DFT results

| Compound | Case | Functional | Expectation value of S² (2.6 Å apart) | Expectation value of S² (2.8 Å apart) | Expectation value of S² (3 Å apart) |
|---|---|---|---|---|---|
| an isolated pair of neutral Cs and Pb atoms | lowest electronic state found, spin-unrestricted | scalar-relativistic r2SCAN | 3.76 | 3.76 | 3.76 |